Within r2SCAN+rVV10, Hf<sub>0.5</sub>Zr<sub>0.5</sub>O<sub>2</sub>:(Lu,Ta) in the polar Pca2₁ phase, on 6.25% and 6.25% of cation sites respectively (unstressed, one Hf<sub>14</sub>Zr<sub>14</sub>Lu<sub>2</sub>Ta<sub>2</sub>O<sub>64</sub> special quasi-random structure, single-domain, long axis labelled 1, positive 3 along the polarization relative to the fluorite parent phase) (remark: not checked against measurements) is found to have a piezoelectric coefficient d<sub>33</sub> of -2.4 pm/V, a piezoelectric coefficient d<sub>31</sub> of -2.8 pm/V, a piezoelectric coefficient d<sub>32</sub> of -2.2 pm/V, a piezoelectric coefficient d<sub>15</sub> of -2.6 pm/V, a piezoelectric coefficient d<sub>24</sub> of 7.6 pm/V and a substrate-clamped piezoelectric response d33,f along c of -3.93 pm/V.
Within HSE06-D3(BJ)//r2SCAN+rVV10, H2 adsorbed on a full inhibitor layer of (dimethylamino)trimethylsilane (bound by SiMe3(NMe2) + H* → SiC3H9* + C2H7N; 2.7 per nm²) on amorphous WO3 with 4.1 OH per nm² (a model of tungsten's native oxide) (1.46 nm² cell) (remark: r2SCAN+rVV10 missed its lab check on layers' densities and losses; one patch of a glass that a learned potential made) is found to have a ΔE<sub>ads</sub> for the molecularly adsorbed state (negative = stable) of -0.09 eV.